First-principles data

r2SCAN gives a Zn atom (bonded to 4 O; 3.05 Å from the defect) at an O vacancy (charge +2; the missing O was bonded to 3 In and 1 Zn; nearest metals In at 2.2 Å, In at 2.4 Å, Zn at 2.5 Å, In at 2.5 Å and Zn at 3.1 Å) in amorphous InGaZnO4 (a-InGaZnO4) (remark: not checked against measurements; a learned potential made the glass; without the cell's charged background, about 0.2 eV higher per unit of positive charge; with the core hole its sign may differ) a Zn 1s BE shift (initial state only) vs. mean Zn BE of the defect-free film of 0.30 eV and an initial-state contribution to the Zn 1s binding energy shift, referenced to the same atom with no defect present of 0.15 eV.